DFT results

| Formula | Space group | System | Method | Remark | A<sub>iso</sub>(¹⁷⁷Hf) [MHz] | Dipolar ¹⁷⁷Hf hyperfine coupling constant T (A∥ = a<sub>iso</sub> + 2T) [MHz] |
|---|---|---|---|---|---|---|
| monoclinic HfO<sub>2</sub> | P2<sub>1</sub>/c | Si<sub>Hf</sub>–Al<sub>Hf</sub> pair, charge 0, spin 1/2, about C1 symmetry, nucleus: Hf with 7 O at 2.03 to 2.32 Å, 2.14 Å from the atom with the most spin | PBEsol on HSE06 geometries | a lower, rearranged state exists; the isotropic part lacks core polarization | -11.9 | -0.17 |